Computed values

PBEsol+DMFT predicts that BaNbAuAs₂ (I4̄m2, no. 119) (lattice parameters set to BaNbNiAs₂ values) has a maximum long-time d-shell magnetic moment in the paramagnetic phase of 0.343 μ_B, a maximum instantaneous local moment of a d shell of 1.785 μ_B and an effective mass enhancement of 1.145.